DFT results

compound; space group; case; theory; remark; result
SnGeSeTe; R3m; -; PET-OMAD-S (machine-learned potential); -; bulk elastic modulus 40 GPa
NiSO; R3m; -; rev-vdW-DF2; -; V/N 13.2 Å³ per atom
Au2AgSn (11-20) surface; P-6m2; 4.2 Å film; rev-vdW-DF2; -; work function 4.64 eV
Fe2Si; P-3m1; -; GGA-PBEsol; -; V/N 10.5 Å³ per atom
NbWS2Se2; Cm; -; PBE+D3(BJ); -; avg. interlayer spacing 6.071 Å
alpha-Ga2O3; R-3c; Ge substituting for Ga, 12.5% Ge; GGA-PBE; -; "unit-cell parameter a 5.106 Å; cell parameter along the c axis 13.76 Å; average of the 6 shortest interatomic distances from the doping site 2.055 Å; relative change in mean atomic volume 2.453 %"
Si3Ge5; P-43m; -; PET-MAD-S 1.6 (machine-learned potential); -; bulk elastic modulus 75 GPa
rhombohedral MoS2; -; sheet, 2 layers; PBE+D3(BJ); doubtful; average electron effective mass 0.77 m₀